DFT results

At the r2SCAN ΔSCF on r2SCAN+rVV10 geometries level, an O atom (in ClMoO2; bonded to Mo; one of 2 alike) of the adsorbed product of the step Si-H* + MoO2Cl2 → Si-MoO2Cl* + HCl on Si(110):H with a single H on every topmost Si atom (adsorbed at a surface density of 0.80 × 10¹⁴ per cm²) (remark: not checked against measurements; the product may have lower forms) shows an initial-state term of ΔE_B(O 1s) relative to O attached to Mo in MoO2Cl2 gas of -0.76 eV. According to transition-state theory with Eckart tunneling on CCSD(T)//ωB97X-D3(BJ), SiCl(CH3)3 + AlH3 → SiHCl(CH3)2 + AlH2(CH3) (gas-phase ligand exchange) (remark: not checked against measurements) has a log10(k_∞/cm³ molecule⁻¹ s⁻¹) at 100 °C of -28.0, a log10(k_∞/cm³ molecule⁻¹ s⁻¹) at 200 °C of -25.0, a log10(k_∞/cm³ molecule⁻¹ s⁻¹) at 300 °C of -23.1 and a log10(k_∞/cm³ molecule⁻¹ s⁻¹) at 400 °C of -21.7. At the rev-vdW-DF2 level, CH3CH2OH on Cp-precovered Ru(0001) (1.9 Cp/nm²) (surface cell area 1.59 nm²) shows a shortest O–Ru bond length between adsorbate and surface of 2.36 Å, a max. C-H bond length (adsorbate) of 1.11 Å, a r(C–C) within the adsorbate of 1.51 Å, a C–O bond distance in the adsorbate of 1.45 Å and an O–H bond distance in the adsorbate of 0.99 Å. At the ωB97X-D3(BJ) level, the gas-phase silylation InCp + SiH4 → In(SiH3) + CpH shows a r(In–C) of the reacting bond in the first reactant of 2.59 Å, an In-C Mayer BO (reacting bond, reactant 1) of 1.35, a q_Hirshfeld(In) in the first reactant of 0.23 e, a separation between the H and Si atoms of the second reactant's reacting bond of 1.48 Å and a BO_Mayer(H–Si) of the reacting bond in reactant 2 of 0.96. According to r2SCAN+rVV10, AlN (wurtzite), Y content 16.7% of all cation sites, adjacent basal planes filled in turn by Y (Al40Y8N48 supercell, cell shape and volume relaxed to zero stress) has an ε_11^S (static, ⊥ c) of 9.61 and a static dielectric constant along c at fixed strain of 10.10. At the LAK on r2SCAN+rVV10 geometries level, niobium-doped 2H-WS2 (P63/mmc) at a doping level of 5.7×10²⁰ atoms/cm³ (3.12% W-site substitution) (bulk layered structure, periodically repeated neutral impurities, r2SCAN+rVV10 lattice of the pure host, spin-orbit coupling not included) (remark: not checked against measurements) shows a v_doped/v_undoped (band velocity at the Fermi surface, supercell folding corrected) of 0.98, an unfolded-band spectral weight at k_F of 86 %, a site-projected band weight on Nb (Fermi surface) of 5.7 % and a host band weight on the substitution site before doping (at the Fermi surface) of 2.1 %. According to r2SCAN+rVV10, Ce:ZrO2 in the antipolar Pbca phase, 6.25 cation% Ce (ε_xx = ε_yy = 0% referred to the polar phase's (111) plane, this phase's own lowest-energy orientation, one SQS realization, Zr30Ce2O64) has a cell volume per cation of 34.20 Å³ and a mean biaxial stress (tension positive) of 0.7 GPa. At the HSE06 on r2SCAN geometries level, a Zn atom (bonded to 4 O; 3.89 Å from the defect) at interstitial H (charge -1; as a hydroxyl; nearest metals Ga at 2.5 Å, Ga at 2.6 Å, Zn at 2.6 Å, Ga at 2.8 Å and Zn at 2.9 Å) in InGaZnO4 (amorphous, quench rate = 270 K/ps) (remark: such values missed their lab check; a learned potential made the glass; it may ionize in a larger cell; metals trap two of the electrons, and in HSE06 such forms are almost never as stable as charge +1) shows a ⁶⁷Zn quadrupole coupling constant (C_Q) of 32.3 MHz. According to r2SCAN+rVV10, a surface Co atom (bonded to 9 Co, and to Cl of the adsorbate; level with the adsorbate-free surface's top heavy atom; one of 2 alike) beside reacted ClF3 (split into Cl (on Co) and 3 × F (on Co)) on bare Co(0001) (coverage 1.19 per nm²) (remark: other products may be lower) has a minimum bond distance r_min(Co–Co) of 2.41 Å, a largest bond length d(Co–Co) of 2.54 Å and a d(Co–Cl_ads) of 2.32 Å. At the ωB97X-D3(BJ) level, gaseous SnCl2(NMe2)⁻ (singlet, anion of: dichloro(dimethylamido)tin) shows an energy of zero-point vibrations of 2.265 eV. According to B2GP-PLYP-D3(BJ)//ωB97X-D3(BJ), the gas-phase electron-impact dissociative ionization e + SnBr2I → SnBr2⁺ + I + 2e (remark: not checked against measurements) has a 0 K thermochemical threshold energy of 10.35 eV. According to r2SCAN meta-GGA, a Zn atom (bonded to 4 O; 3.19 Å from the defect) at an O vacancy (charge +2; the missing O was bonded to 1 In and 3 Zn; nearest metals Zn at 1.7 Å, In at 2.0 Å, Zn at 2.6 Å, Zn at 3.1 Å and Zn at 3.2 Å) in amorphous In-Zn-O with In:Zn = 1:3 (remark: such values missed their lab check; a learned potential made the glass) has a ⁶⁷Zn quadrupole coupling constant (C_Q) of 22.1 MHz and an asymmetry parameter of the nuclear quadrupole interaction of 0.20. According to PBE0-D3(BJ), the gas-phase reaction FeCpCl(CO)2 → FeCpCl(CO) + CO has a length of the Fe-C bond to the dissociating ligand before dissociation of 1.768 Å, a summed Wiberg-Mayer bond order to the departing ligand of 0.88, a relaxed bond force constant k_relaxed for the bond that dissociates of 290 N/m, a total Bader charge of the departing ligand in the reactant complex of -0.10 e and a bond snapping energy (electronic, unrelaxed fragments) of 154 kJ/mol. At the HSE06-D3(BJ)//r2SCAN+rVV10 level, the reaction CH3* → CH3(g) (desorption of a radical) at a surface Si atom at a step's edge on otherwise H-passivated 4H-SiC(000-1) surface with bilayer-high steps (Si-H at a neighbouring site, 2.62 nm² periodic surface cell) (remark: not checked against measurements) shows an energy change on desorption of 3.77 eV. According to DFT (PBEsol), wurtzite AlN co-doped with Ca (4.17% of cation sites) and Ge (4.17% of cation sites) (zero pressure, one Al44Ca2Ge2N48 SQS, single-domain state) (remark: the same calculation in r2SCAN+rVV10 missed its lab check) has a piezoelectric charge coefficient (d33) of 6.4 pm/V, a piezoelectric charge coefficient (d31) of -2.7 pm/V, a piezoelectric charge coefficient (d15) of -3.5 pm/V and a thin-film piezoelectric coefficient d33,f along c, substrate-clamped of 4.67 pm/V. At the PBEsol on HSE06 geometries level, an O vacancy with 2 N in place of 2 O beside it (charge 0; 1.3 Å into the amorphous Al2O3 from the interface; nearest its centre are Al at 1.3 Å, N at 1.3 Å and N at 1.8 Å) in a stack of amorphous Al2O3 on amorphous InGaZn4O7 (remark: atoms' shifts narrowly missed their lab check; one small model of the interface; includes a wider rearrangement of the stack; atoms move off their sites) shows an Al 2p ΔBE due to the defect (initial state, single atom, r = 1.3 Å from the defect centre) of -0.53 eV, a Ga 2p ΔBE due to the defect (initial state, single atom, r = 2.2 Å from the defect centre) of -0.84 eV, a Zn 2p ΔBE due to the defect (initial state, single atom, r = 2.2 Å from the defect centre) of -0.29 eV, a defect-induced O 1s XPS binding energy shift in the initial-state approximation for the one atom of the lower-valued of 2 types located 2.7 Å from the center of the defect of -1.24 eV, a defect-induced O 1s XPS binding energy shift in the initial-state approximation for the one atom of the higher-valued of 2 types located 2.7 Å from the center of the defect of 0.15 eV and an O 1s ΔBE due to the defect (initial state, single atom, r = 2.8 Å from the defect centre) of -0.03 eV. According to harmonic transition-state theory on RPBE//rev-vdW-DF2, the reaction SiCl* → Cl* + Si* on Si/Ti-terminated Ti5Si3(0001) (remark: its magnetic state may differ from rev-vdW-DF2's; the program warned about an electronic state; the barrier may be too low, as DFT didn't follow the whole path) has a log10(k_rev/s⁻¹) at 300 °C, per site at unit coverages of 1.6. According to HSE06 hybrid DFT, Cr replacing Si in quartz (SiO2) (space group P3221, No. 154) (using elemental reference phases for the atomic chemical potentials) (remark: a hybrid suits this metal reservoir poorly; not checked against measurements) has a defect formation energy E^f for a mid-gap Fermi level of 3.92 eV, an equilibrium charge state for a mid-gap Fermi level of 0.00 e, a formation energy (charge +2, Fermi level at VBM) of 2.34 eV, a formation energy (charge +1, Fermi level at VBM) of 2.35 eV, a formation energy (charge 0, Fermi level at VBM) of 3.92 eV and a formation energy (charge -1, Fermi level at VBM) of 8.55 eV. According to PBEsol on r2SCAN geometries, Ta migration by the vacancy mechanism in CuAl2 (space group I4/mcm) (on Al's site, paired with a vacancy of Al) (remark: not checked against measurements; activation energies built on it missed their lab check) has a barrier to migration parallel to the (110) plane of 1.41 eV, an upper limit on the migration energy for diffusion in all three dimensions of 3.09 eV and a maximum saddle-point energy of the dopant-moving jumps, with the lowest dopant–vacancy pair as zero of 1.41 eV. According to detailed balance with unit sticking on rev-vdW-DF2, AlBrI2 adspecies on the Al termination of Al3Ti(110) (remark: this method missed its lab check on binding energies) has a log10 of the desorption rate constant in s⁻¹ at 200 °C of -7.0, a log10 of the desorption rate constant in s⁻¹ at 300 °C of -2.8 and a log10 of the desorption rate constant in s⁻¹ at 400 °C of 0.2. According to LAK on r2SCAN geometries, a Zn atom (bonded to 4 O; 2.50 Å from the defect) at interstitial H (charge -1; as a hydroxyl; nearest metals In at 2.2 Å, Zn at 2.4 Å, Zn at 2.5 Å, In at 2.5 Å and In at 2.9 Å) in amorphous phase of In-Ga-Zn-O with 5:1:6 cation stoichiometry (remark: such values missed their lab check; a learned potential made the glass; metals trap two of the electrons, and in HSE06 such forms are almost never as stable as charge +1; includes a lasting rearrangement of the glass) has a ⁶⁷Zn quadrupole coupling constant (C_Q) of 19.0 MHz. According to LAK on r2SCAN geometries, an In atom (bonded to 5 O at 2.09 to 2.16 Å) in amorphous phase of In-Ga-Zn-O with 2:1:2 cation stoichiometry (no defects, quench #1) (remark: such values missed their lab check, which had only other elements; a learned potential made the glass; the sign means little, as η is near 1) has a ¹¹⁵In quadrupolar coupling constant C_Q of -158 MHz. At the ωB97X-D3(BJ) level, the gas-phase reaction WCl5 + Si(NH2)4 → W(NHSi(NH2)3)Cl4 + HCl (second reactant: a molecular model of an amino group; surface modeled: silicon nitride) (remark: the new group bends back onto the metal, which a surface may not allow) shows a W-N distance (new bond, first product) of 1.93 Å, a W–N Mayer bond order in the first product (new bond) of 1.21 and a Hirshfeld partial charge on the W atom of the first product of 0.52 e. At the r2SCAN with HSE06 band edges level, C replacing Y in rhombohedral YOF (space group R-3m, No. 166) (remark: the host's gap may be too narrow; this method missed its lab check) shows an ε(+/-) − E_v of 4.38 eV and an E_c − ε(+/-) of 2.26 eV. According to transition-state theory on rev-vdW-DF2//r2SCAN+rVV10, the reaction OH* + BuCCH → C6H9* + H2O (BuCCH = 1-hexyne) on a-HfO2 with an OH site density of 6.7 sites/nm² (10 Pa gas pressure, 1.19 nm² cell) (remark: not checked against measurements; one patch of a glass that a learned potential made) has an Arrhenius activation energy for desorption of the gaseous product at 250 °C of 0.69 eV and a 250 °C desorption rate constant of the gaseous product, as log10(k/s⁻¹) of 10.0. At the HSE06 (partly with r2SCAN force constants) + T-matrix and Boltzmann transport level, substitutional Ce in cubic diamond (C) (charge state +2, free-carrier scattering neglected, defect concentration 1 × 10²⁰ cm⁻³) (remark: the same calculation in r2SCAN missed its lab check on dopants that give free carriers; from a small supercell, whose images affect the defect strongly) shows a κ_L (300 K, defect mass perturbation only) of 547 W m⁻¹ K⁻¹ and a LTC at room temperature with the defect modelled solely by changes in interatomic force constants of 869 W m⁻¹ K⁻¹. At the HSE06 on r2SCAN geometries level, an O atom (bonded to 1 In and 2 Ga; 3.20 Å from the defect) at an O vacancy (charge 0; the missing O was bonded to 1 In and 2 Ga; nearest metals Ga at 1.6 Å, In at 2.2 Å, Ga at 3.1 Å, Ga at 3.7 Å and In at 3.8 Å) in amorphous In-Ga-O with In:Ga = 1:1 (remark: such values missed their lab check; a learned potential made the glass) shows a C_Q(¹⁷O) of -5.62 MHz. At the r2SCAN on r2SCAN+rVV10 geometries level, Ge substituting for Zr at the 180° domain wall on (010) in ferroelectric orthorhombic (Pca2_1) ZrO2 (defect at (0, 0, 0) of the nonpolar prototype cell, charge state 0, one per 54 Å² of a Pbca-type wall that reverses the tetragonal pattern and keeps polar-layer registry) (remark: not checked against measurements) shows a binding energy of the defect to the domain wall, positive for attraction of -0.002 eV and a magnitude of the defect energy difference between the two domains of 0.000 eV. According to ωB97X-D3(BJ), gaseous SiMeI2 (name: diiodo(methyl)silicon) has a Si–C distance of 1.871 Å, a Si–I distance (center to ligand) of 2.422 Å, a θ_C-Si-I of 109 deg and an iodine–silicon–iodine angle of 110 deg. At the HSE06 on r2SCAN geometries level, an O atom (bonded to 2 In and 1 Ga; 3.78 Å from the defect) at an O vacancy holding one H (charge +1; as H on metal; the missing O was bonded to 2 In and 2 Zn; nearest metals Zn at 1.9 Å, In at 2.1 Å, In at 2.9 Å, Zn at 3.1 Å and Ga at 3.1 Å) in amorphous In-Ga-Zn oxide (In:Ga:Zn = 3:1:2) (remark: such values missed their lab check; a learned potential made the glass) shows a C_Q(¹⁷O) of 5.64 MHz. According to RPBE on r2SCAN geometries, Be replacing Nb at the peak of the γ-surface path for a 1/2[1-11] displacement on (110) in cubic Nb (space group Im-3m, No. 229) (remark: not checked against measurements) has a segregation energy at the site closest to the fault plane (negative = bound) of -0.148 eV. At the ωB97M-V without VV10//ωB97X-D3(BJ) level, gaseous NFCl (name: chlorofluoronitrogen) shows a dipole moment μ of 0.86 D.